At the HSE06@PBE level, nitratine (NaNO3) (R-3c) (at 5 GPa) shows a calculated lowest direct band-gap energy E$_{dir}$ of 5.608 eV.